DFT results

Formula & Space group & Theory & Remark & Result \\
\hline
Ca$_{3}$BaS$_{4}$ & P6$_{3}$/mmc & r2SCAN+rVV10 & - & V$_{zz}$(Ba) -14.6 ×10²¹ V/m²; EFG asymmetry parameter η at the Ba site 0.00; Ba quadrupolar coupling magnitude 83.4 MHz; highest ν$_{NQR}$(Ba) 41.7 MHz \\
BaAg5In7 & Imm2 & r²SCAN & - & Fermi-level density of states 0.30 per eV per atom \\
BiGa$_{8}$As$_{7}$ & F$\bar{4}$3m & r²SCAN & - & mean Ga Bader volume 17.4 Å3; mean Bi Bader volume 35.0 Å3; mean As Bader volume 29.5 Å3 \\
Sn$_{3}$WV$_{12}$ & Pmmm & r²SCAN & With all its spins parallel, the crystal lies 9.0 meV per spin above this order in r2SCAN, which is far less than in the model. So its spins don't follow the model, and none of these values can be relied on & θ$_{CW}$ -306 K \\